With MACE-MPA-0 (machine-learned potential), we obtain for MoTiY2CSi2 (space group P1, #1) an energy per atom referenced to the Cm-ordered phase with 100% unlike pairs of 6.844 meV/atom.